Calculated properties

Q: What does r2SCAN give for the La-Au-Al compound LaAu3Al3 in Pmmn, orthorhombic?
A: The absorption of a small sphere in water (400 to 700 nm) is 17 μm²/μm³ and the absorption of a small sphere in water (700 to 1350 nm) is 5.3 μm²/μm³.

Q: What does r2SCAN give for the Ba-Zn-Ga-Al compound Ba2Zn6GaAl in C2/m, monoclinic?
A: The absorption of a small sphere in water (400 to 700 nm) is 17 μm²/μm³ and the absorption of a small sphere in water (700 to 1350 nm) is 4.9 μm²/μm³.

Task: estimate the r2SCAN result for the Mg-Cu-Zn compound MgCu4Zn2 in I4/mmm, tetragonal.
Answer: absorption of a small sphere in water (400 to 700 nm) 16 μm²/μm³ and absorption of a small sphere in water (700 to 1350 nm) 2.4 μm²/μm³

Task: estimate the r2SCAN result for YCu2Se3 in C2/m.
Answer: absorption of a small sphere in water (400 to 700 nm) 7.6 μm²/μm³ and absorption of a small sphere in water (700 to 1350 nm) 12 μm²/μm³

Q: What does r2SCAN give for Au2InGa in P21/m?
A: The absorption of a small sphere in water (400 to 700 nm) is 8.5 μm²/μm³ and the absorption of a small sphere in water (700 to 1350 nm) is 2.2 μm²/μm³.

Q: What does r2SCAN give for the Mg-Ni-Zn compound Mg2NiZn2 in Ibam, orthorhombic?
A: The absorption of a small sphere in water (400 to 700 nm) is 12 μm²/μm³ and the absorption of a small sphere in water (700 to 1350 nm) is 2.6 μm²/μm³.

Q: What does r2SCAN give for AsLa2Ni2Sb in P-6m2, hexagonal?
A: The absorption of a small sphere in water (400 to 700 nm) is 17 μm²/μm³ and the absorption of a small sphere in water (700 to 1350 nm) is 5.8 μm²/μm³.

Q: What does r2SCAN give for Nb4ZnC3 (niobium zinc carbide) in P6_3/mmc, hexagonal?
A: The absorption of a small sphere in water (400 to 700 nm) is 11 μm²/μm³ and the absorption of a small sphere in water (700 to 1350 nm) is 3.1 μm²/μm³.

Task: estimate the r2SCAN result for A15 Nb3Ge in Pm-3n.
Answer: absorption of a small sphere in water (400 to 700 nm) 11 μm²/μm³ and absorption of a small sphere in water (700 to 1350 nm) 4.0 μm²/μm³

Q: What does r2SCAN+rVV10 give for AgSn4Se5 (silver tin selenide) in I4/m, tetragonal?
A: The absorption of a small sphere in water (400 to 700 nm) is 9.8 μm²/μm³ and the absorption of a small sphere in water (700 to 1350 nm) is 2.7 μm²/μm³.

Q: What does r2SCAN give for the Li-Rh-Ga compound Li2RhGa in F-43m, cubic?
A: The absorption of a small sphere in water (400 to 700 nm) is 24 μm²/μm³ and the absorption of a small sphere in water (700 to 1350 nm) is 4.7 μm²/μm³.

Task: estimate the r2SCAN result for SrCaY2S4 (strontium calcium yttrium sulfide) in P2/m, monoclinic.
Answer: absorption of a small sphere in water (400 to 700 nm) 19 μm²/μm³ and absorption of a small sphere in water (700 to 1350 nm) 33 μm²/μm³